Computed values

r²SCAN run on Ca3Sn2PbSe6 (C2/m, no. 12) finished: mean interatomic distance between lead and its 6 nearest neighbouring atoms = 3.037 Å, mean interatomic distance between tin and its 6 nearest neighbouring atoms = 2.993 Å
r²SCAN run on SnPb2O6 (C2/m, no. 12) finished: mean interatomic distance between lead and its 6 nearest neighbouring atoms = 2.183 Å, mean interatomic distance between tin and its 6 nearest neighbouring atoms = 2.079 Å